Calculations on CaCu5-type lanthanum pentanickel with WC (remark: doubtful: the smearing may have much effect on the result) yield a net magnetization of 0.1 μB per atom.